{"compound": "Bi3AsTe6", "space_group": "R3m", "method": "HSE06 hybrid DFT", "formation energy [eV/atom]": -0.17}
{"compound": "Ti6Ga2N", "space_group": "P4/mmm", "system": "(112) surface", "method": "r2SCAN meta-GGA", "surface energy [J/m2]": 2.00}
{"compound": "Ce2(CN2)3", "space_group": "C2/m", "method": "r2SCAN+rVV10", "bulk modulus [GPa]": 94}
{"compound": "HgBeTe2", "space_group": "I-42d", "method": "HSE06 hybrid DFT", "calculated band gap [eV]": 1.88}